Calculated properties

Task: estimate the LAK result for a neutral Ta vacancy in rhombohedral TaSiC2 in R3m (28-atom host supercell).
Answer: DOS near E_F (about ±0.4 eV) 0.225 states/eV per atom

Q: What does DFT-LDA give for a neutral Si vacancy (site 9 of 11) in monoclinic GeSi11 in Cm (36-atom host supercell) (remark: doubtful)?
A: The total spin magnetic moment of the cell is 0.500 μ_B and the maximum spin magnetic moment on a single atom is 0.236 μ_B.

Q: What does DFT (PBE) give for the CuPt-ordered In2PAs (11-20) surface (8.5 Å slab)?
A: The valence band maximum below the vacuum level is 5.05 eV.

Q: What does DFT (PBEsol) give for the matlockite-type BaFI (100) surface (13.8 Å slab)?
A: The electron affinity χ is 1.44 eV.

Task: estimate the PET-OMat-S (machine-learned potential) result for hexagonal ThIrCd in P-62m.
Answer: mean atomic volume 22.7 A^3/atom

Task: estimate the DFT-LDA result for the tetragonal TaNbC2 (110) surface in P4/mmm (8.9 Å slab).
Answer: specific surface energy 1.90 J/m^2

Q: What does SevenNet-0 (machine-learned potential) give for a F substitutional on O (site 2 of 3) in trigonal MgZn5O6 in P31m (on 1 of 18 sublattice sites)?
A: The ΔE_sub is 0.11 eV.

Q: What does DFT (PBEsol) give for the hexagonal TaGe2 (0001) surface in P6222 (6.7 Å slab)?
A: The DOS near E_F (about ±0.2 eV) is 0.946 states/eV per atom.